Simulation summary

Crystal  Symmetry  System  experiment  Theory  Remark  Result
CaPt2  P63/mmc  -  -  HISS  -  density of states within about 0.4 eV of the Fermi level 0.342 states/eV per atom
NaBeP  P-6m2  (11-20) surface, 20.1 Å film  -  HSE06  -  calculated band gap 1.16 eV
MgZnSe2  I-42d  In substituting for Mg, 1 in 8  -  r2SCAN  -  lattice constant a 5.859 Å; lattice constant c 11.59 Å; mean distance from the doped site to its 4 nearest neighbours 2.744 Å; change in volume per atom 1.814 %
TlPdF$_{3}$ (thallium palladium fluoride)  No. 221  neutral antisite thallium on the palladium sublattice (TlPd), 40-atom supercell, referenced to the pure elements  -  r2SCAN  -  formation energy -1.39 eV
Ru-Rh-Pt compound Ru$_{7}$Rh$_{2}$Pt  No. 187  -  -  WC  doubtful: it includes the strain energy of another functional's geometry  formation energy 0.00 eV per atom
Hf2Ti2BiSb  I4mm  In substituting for Sb, 1 in 5  -  r2SCAN  -  substitution energy 1.19 eV
HgCN$_{2}$  No. 14  gold-on-mercury substitution (AuHg), 1 out of 8  -  LDA  doubtful  net spin moment of the cell 0.331 μB; largest spin moment on one atom 0.074 μB
CuAlTe$_{2}$ (copper aluminum telluride)  No. 6  freestanding sheet, number of layers: 3  -  r²SCAN+D3(BJ)  -  electron affinity 3.35 eV
ZrNb$_{3}$C$_{3}$ (zirconium niobium carbide)  No. 160  (11$\bar{2}$0) slab, 7.9 Å thick film  -  r2SCAN  -  mean distance to the nearest neighbour 2.116 Å; distance between the film's outermost nuclei 6.705 Å; shortest distance between two atoms 1.997 Å
Ca3ScAu4  P4/mmm  Zn substituting for Au (14-fold site), 1 in 16  -  HSE06  -  substitution energy 1.11 eV
CdZnSiO4  Cm  neutral Zn vacancy (6-fold site), 28-atom cell  -  B3PW91  -  calculated widest gap near the Fermi level 1.886 eV; net spin moment of the cell 2 μB; largest spin moment on one atom 0.487 μB
Sr$_{2}$Pd$_{4}$GeBi$_{3}$  No. 115  -  -  r²SCAN+SOC  -  density of states within about 0.4 eV of the Fermi level 0.481 states/eV per atom
Mg-Pt-Ag compound Mg$_{6}$PtAg$_{2}$  No. 164  (10$\bar{1}$1) slab, 11.0 Å thick film  -  r²SCAN+SOC  doubtful: it includes the strain energy of another functional's geometry  surface energy 0.93 J/m²
B-Nb2O5  C2/c  V substituting for Nb, 1 in 8  -  r²SCAN+D3(BJ)-ATM  -  substitution energy 1.78 eV
Ru-Pt compound Ru$_{3}$Pt  No. 194  silver-on-ruthenium substitution (AgRu), 1 out of 18  -  HSE06  -  substitution energy 1.40 eV
Sc-Co-Al compound Sc$_{2}$Co$_{3}$Al  No. 166  cadmium-on-aluminum substitution (CdAl), 1 out of 4  -  r2SCAN  doubtful: the cells may be in different spin or electronic states, so their differences needn't come from the stated change  density of states within about 0.4 eV of the Fermi level 0.757 states/eV per atom
La-Au-Cu compound LaAuCu$_{2}$  No. 160  (11$\bar{2}$0) slab, 8.6 Å thick film  -  PBEsol  -  surface energy 1.19 J/m²
Hf-Sc-Ru-In compound HfSc$_{5}$Ru$_{8}$In$_{2}$  No. 10  -  -  PBEsol  -  density of states within about 0.4 eV of the Fermi level 0.829 states/eV per atom; shear modulus (Hill average) 73.45 GPa; Young's modulus (Hill average) 192.8 GPa; highest zone-centre vibration of the computed cell 280.5 cm⁻¹; energy of mixing from Hf3Ru4In and Sc3Ru4In in the R-3m structure -12.18 meV/atom; Poisson's ratio (Hill average) 0.313
ordered ZrSe$_{1.5}$Te$_{0.5}$  No. 12  freestanding sheet, 1-layer  -  r²SCAN+D3(BJ)  -  calculated band gap 0.29 eV
Li$_{6}$AsPS$_{2}$Se$_{6}$  No. 8  -  -  HSE06  -  hole mass (harmonic mean over directions) 1.133 m_e; energy of mixing from Li3PSSe3 and Li3AsSSe3 in the Cm structure 0.615 meV/atom
Hf-Pd-Ga compound Hf$_{6}$PdGa$_{2}$  No. 189  neutral gallium-site vacancy (VGa), 27-atom supercell, referenced to the pure elements  -  PET-MAD-S 1.6 (machine-learned potential)  -  formation energy 3.23 eV
Pd-Au compound Pd$_{8}$Au  No. 139  -  -  WC  -  density of states within about 0.2 eV of the Fermi level 2.032 states/eV per atom
HfS$_{3}$ (hafnium sulfide)  No. 11  -  optical gap 2.8 eV (ZrSe3 type, optical absorption)  r²SCAN+rVV10  -  calculated widest gap near the Fermi level 1.410 eV; calculated gap between filled and empty levels 1.410 eV
TiTa$_{5}$Al$_{2}$C$_{4}$ (titanium tantalum aluminum carbide)  No. 164  neutral carbon-site vacancy (VC) (next to 3 Ta and 3 Ti), 48 atoms per supercell  -  r²SCAN+SOC  -  density of states within about 0.4 eV of the Fermi level 0.243 states/eV per atom
AgSb$_{2}$F$_{12}$  No. 2  freestanding sheet, 1-layer  -  LDA  -  density of states within about 0.2 eV of the Fermi level 0.365 states/eV per atom
4H-SnS$_{2}$  -  manganese-on-tin substitution (MnSn), 1 out of 18  -  SevenNet-0 (machine-learned potential)  doubtful: it includes the strain energy of another functional's geometry  substitution energy 0.02 eV
YHfP$_{2}$ (yttrium hafnium phosphide)  No. 166  -  -  PBEsol  -  formation energy -1.52 eV per atom
Nb$_{5}$HfC$_{3}$N$_{3}$  No. 156  neutral carbon-site vacancy (VC) (site 3 of 3), 48-atom supercell, referenced to the pure elements  -  HSE06  doubtful: it includes the strain energy of another functional's geometry  formation energy 1.25 eV
Sc$_{3}$N$_{2}$ (scandium nitride)  No. 164  phosphorus-on-nitrogen substitution (PN), 1 out of 14  -  HSE06  -  density of states within about 0.4 eV of the Fermi level 0.288 states/eV per atom
Au-Cu-Sn-Bi compound AuCu$_{5}$Sn$_{5}$Bi  No. 1  -  -  r²SCAN+SOC  -  density of states within about 0.4 eV of the Fermi level 0.361 states/eV per atom
W-Ni-Al compound WNiAl$_{2}$  No. 225  manganese-on-nickel substitution (MnNi), doped with 25% manganese  -  r2SCAN  doubtful  net spin moment of the cell 5.874 μB
Cs2IrClBr5  I4mm  (100) surface, 11.0 Å film  -  LDA  -  magnetic moment 0.11 μB per atom